Computed values

At the DFT (r2SCAN) level, alpha-PbO2-type SnO$_{2}$ ((001) in-plane biaxial strain of +0.8%) shows a maximum first-shell O–neighbour separation r$_{max}$ of 2.120 Å and a strain along the (001) plane normal of -0.658 %.
At the DFT (r2SCAN) level, SrHfV$_{2}$O$_{8}$ in C2/m, #12 (+1.5% axial strain in the [001] direction) shows a maximum first-shell O–neighbour separation r$_{max}$ of 1.751 Å and an average lateral strain of -0.415 %.
According to DFT (r2SCAN), orthorhombic LaInO$_{3}$ in Pnma, #62 has a maximum first-shell O–neighbour separation r$_{max}$ of 2.502 Å.
According to HSE06+D3, SeO$_{2}$ in Pmc2$_{1}$, #26 (+1% axial strain in the [010] direction) has a maximum first-shell O–neighbour separation r$_{max}$ of 1.792 Å.
According to DFT (PBEsol), GaO in Immm, #71 has a maximum first-shell O–neighbour separation r$_{max}$ of 2.089 Å.
At the DFT (r2SCAN) level, CaO2 in C2/c (+1% uniaxial strain along [010]) shows a maximum first-shell O–neighbour separation r$_{max}$ of 1.490 Å and an average lateral strain of -0.278 %.
At the DFT (r2SCAN) level, brownmillerite Sr2In2O5 in Ima2 (-1.6% uniaxial strain along [100]) shows a maximum first-shell O–neighbour separation r$_{max}$ of 2.640 Å and an average lateral strain of 0.530 %.
At the DFT (r2SCAN) level, SrV2O6 in C2/m (at 4 GPa) shows a maximum first-shell O–neighbour separation r$_{max}$ of 2.068 Å and a relative volume change of -4.945 %.
At the DFT (r2SCAN) level, SiO$_{2}$ in C222$_{1}$, #20 (at p = 6 GPa) shows a maximum first-shell O–neighbour separation r$_{max}$ of 1.613 Å and a relative volume change of -17.23 %.
According to hybrid DFT (HSE06), GaTaO$_{4}$ in Cmmm, #65 (+3% axial strain in the [010] direction) has a maximum first-shell O–neighbour separation r$_{max}$ of 2.145 Å and an average lateral strain of -0.396 %.
According to DFT (r2SCAN), Pb$_{3}$O$_{4}$ in Pbam, #55 ((100) in-plane biaxial strain of +0.75%) has a maximum first-shell O–neighbour separation r$_{max}$ of 2.543 Å and a strain along the (100) plane normal of -0.379 %.
According to DFT (r2SCAN), alpha-Bi$_{2}$O$_{3}$ in P2$_{1}$/c, #14 (at p = 10 GPa) has a maximum first-shell O–neighbour separation r$_{max}$ of 2.443 Å and a relative volume change of -11.27 %.